| formula | case | method | Ga–C distance (center to ligand) [Å] | d(Ga–N) [Å] | θ_C-Ga-C [°] | θ_C-Ga-N [°] |
|---|---|---|---|---|---|---|
| gaseous GaMe2(NH3)⁺ | singlet, cation of: amminedimethylgallium | ωB97X-D3(BJ) | 1.926 | 2.104 | 149 | 105 |
| gaseous GaMe2(NC4H8)⁺ | doublet, cation of: dimethyl(pyrrolidino)gallium | ωB97X-D3(BJ) | 1.932 | 2.027 | 145 | 108 |